Calculated properties

compound	symmetry	case	theory	remark	result
adsorbate-free Mo(110)	-	band of the up-and-down vibration of H bonded to three Mo (mixed with the in-plane vibration of H bonded to three Mo; 2 modes per cell) at the reacting site after the step H2 → H* + H* (H2 dissociates at a bond to H), 1.1 nm² per periodic cell	DFT (PBEsol)	such values missed their lab check in r2SCAN+rVV10; the product may have lower forms	mean harmonic wavenumber weighted by IR intensity 1177 cm⁻¹
4H-SiC	-	silicon self-interstitial (Si_i), 4H polytype, charge 0, Cs symmetry, local vibrational mode: the highest of 4 found about its light atoms, mainly a stretch of C-Si	r2SCAN meta-GGA	further local modes may be missing	harmonic vibrational frequency 1031 cm⁻¹; harmonic LVM frequency ω with ³⁰Si instead of ²⁸Si as the defect Si atom 1027 cm⁻¹
hydroxylated m-HfO2(001) with 7.6 bridging OH/nm²	-	band of the bend of OH bonded to two Hf (mixed with the bend of OH bonded to three Hf; the 4th highest in wavenumber of 5 such; one mode per cell) at the reacting site after the step O-H* + HfCl4 → O-HfCl3* + HCl, 1.1 nm² per periodic cell	rev-vdW-DF2	such values missed their lab check in r2SCAN+rVV10; the product may have lower forms; less sure, as it couples to atoms that were held	harmonic frequency 607 cm⁻¹
NH2-terminated α-cristobalite SiO2(101) (4.9 NH2/nm²)	-	band of the scissor of NH2 bonded to Si (4 modes per cell) at the reacting site after the step N-H* + HfCl4 → N-HfCl3* + HCl, 1.6 nm² per periodic cell	HSE06-D3(BJ)	such values missed their lab check in r2SCAN+rVV10; one of several forms of this termination; the product may have lower forms	mean harmonic wavenumber weighted by IR intensity 1591 cm⁻¹
sinoite (Si2N2O)	-	nitrogen–vacancy defect pair (NO–VO), charge -1, Cs symmetry, local vibrational mode: the highest of 2, an asymmetric Si-N-Si stretch	RPBE at r2SCAN's lattice	its lab check passed, but had no case like this; the structure may be metastable in r2SCAN	harmonic vibrational frequency 1245 cm⁻¹
gaseous AlFI2⁻	-	doublet, anion of: fluorodiiodoaluminium	ωB97X-D3(BJ)	-	mode 1 harmonic frequency (6 modes sorted low to high) 60 cm⁻¹; mode 2 harmonic frequency (6 modes sorted low to high) 133 cm⁻¹; mode 3 harmonic frequency (6 modes sorted low to high) 162 cm⁻¹; mode 4 harmonic frequency (6 modes sorted low to high) 286 cm⁻¹; mode 5 harmonic frequency (6 modes sorted low to high) 329 cm⁻¹; mode 6 harmonic frequency (6 modes sorted low to high) 735 cm⁻¹
monoclinic ZrO2	P21/c	interstitial C, charge +2, C1 symmetry, local vibrational mode: the 3rd highest of 3	HSE06 at r2SCAN's lattice	its lab check passed, but had no case like this; may lie within the host's longitudinal optical band	harmonic vibrational frequency 849 cm⁻¹
Si(001)-(2×1) slab with the remaining surface sites passivated by hydrogen	-	gain peak (mostly the antisymmetric deformation of CH3 bonded to Si) in the infrared difference spectrum (after less before, reacting groups only, field normal to the surface, 20 cm-1 line width) of the step SiH3CH3(g) → SiH2CH3* + H* (at the two atoms of one dimer (bare Ge and bare Ge)), 2.4 nm² per periodic cell	r2SCAN+rVV10	the product may have lower forms	harmonic frequency 1437 cm⁻¹
gaseous NiHF	-	name: fluorohydridonickel	ωB97X-D3(BJ)	-	mode 1 harmonic frequency (3 modes sorted low to high) 336 cm⁻¹; mode 2 harmonic frequency (3 modes sorted low to high) 650 cm⁻¹; mode 3 harmonic frequency (3 modes sorted low to high) 1938 cm⁻¹
gaseous Cr(OH)⁻	-	quintet, anion of: hydroxochromium	ωB97X-D3(BJ)	-	mode 1 harmonic frequency (3 modes sorted low to high) 551 cm⁻¹; mode 2 harmonic frequency (3 modes sorted low to high) 588 cm⁻¹; mode 3 harmonic frequency (3 modes sorted low to high) 3859 cm⁻¹
β-Si3N4(0001) with 6.0 NH2 and 6.0 NH per nm²	-	band of the symmetric N-H stretch of NH2 bonded to Si (one mode per cell) at the reacting site before the step N-MoF5* + NH3 → N-MoF4(NH2)* + HF (earlier: MoF6 binds at N-H and loses F as HF; one surface proton had also moved), 1.5 nm² cell	rev-vdW-DF2	such values missed their lab check in r2SCAN+rVV10	harmonic frequency 3402 cm⁻¹
Ge	-	nitrogen–phosphorus defect pair (NGe–PGe), at the measured lattice, charge 0, C3v symmetry, local vibrational mode: the 2nd highest of 3, 2-fold degenerate	RPBE	-	harmonic vibrational frequency (64-site supercell, single k-point) 351 cm⁻¹
Ru(0001), with a full layer of H in fcc hollows	-	band of the up-and-down vibration of H bonded to three Ru (16 modes per cell), 1.0 nm² cell	rev-vdW-DF2	such values missed their lab check in r2SCAN+rVV10	mean harmonic wavenumber weighted by IR intensity 1177 cm⁻¹
clean Si0.5Ge0.5(001)-2×1	-	band of the Si-H stretch of SiH bonded to two Ge and Si (one mode per cell) at the reacting site after the step GeH4(g) → GeH3* + H* (at the two atoms of one dimer (bare Si and bare Si)), 2.5 nm² per periodic cell	rev-vdW-DF2	the product may have lower forms	harmonic frequency 2070 cm⁻¹
2H-MoS2	#194	chlorine–hydrogen defect pair (Cl_S–H_i), 2H polytype, at the measured lattice, charge 0, Cs symmetry, local vibrational mode: the 4th highest of 5, mostly of atoms other than the defect's H, in a phonon gap	r2SCAN meta-GGA	its lab check passed, but had no case like this	harmonic vibrational frequency 268 cm⁻¹; harmonic wavenumber (³⁷Cl in place of ³⁵Cl at a Cl 1.86 Å from the defect's H) 264 cm-1
hydroxylated α-Al2O3(0001) surface with 15.3 bridging OH groups per nm²	-	band of the antisymmetric C-H stretch of CH3 bonded to Si (4 modes per cell) at the reacting site after the step O-H* + SiMe2(NMe2)2 → O-SiMe2(NMe2)* + HNMe2, 1.4 nm² per periodic cell	rev-vdW-DF2	such values missed their lab check in r2SCAN+rVV10; the product may have lower forms	mean harmonic wavenumber weighted by IR intensity 3001 cm⁻¹
InP	-	silicon–vacancy defect pair (SiIn–VIn), charge -2, Cs symmetry, local vibrational mode: the 6th highest of 6 found about its light atoms, in a phonon gap	r2SCAN meta-GGA	its lab check passed, but had no case like this; further local modes may be missing	harmonic vibrational frequency 202 cm⁻¹; harmonic LVM frequency ω with ³⁰Si instead of ²⁸Si as the defect Si atom 200 cm⁻¹
CdTe	-	hydrogen at an interstitial site (H_i), charge -1, C2v symmetry, local vibrational mode: the 2nd highest of 3	HSE06 at r2SCAN's lattice	-	harmonic vibrational frequency (64-site supercell, single k-point) 872 cm⁻¹
gaseous ReCl3	-	name: rhenium trichloride	ωB97X-D3(BJ)	-	mode 1 harmonic frequency (6 modes sorted low to high) 40 cm⁻¹; mode 2 harmonic frequency (6 modes sorted low to high) 80 cm⁻¹; mode 3 harmonic frequency (6 modes sorted low to high) 133 cm⁻¹; mode 4 harmonic frequency (6 modes sorted low to high) 390 cm⁻¹; mode 5 harmonic frequency (6 modes sorted low to high) 408 cm⁻¹; mode 6 harmonic frequency (6 modes sorted low to high) 418 cm⁻¹